{"formula": "Pt8Y2B", "sg": "Amm2, orthorhombic", "case": "(160) surface", "xc": "DFT-r2SCAN", "surface energy σ [J m⁻²]": 1.58}
{"formula": "GaNb5C2", "sg": "Immm, orthorhombic", "case": "(010) surface", "xc": "DFT-r2SCAN", "surface energy σ [J m⁻²]": 2.32}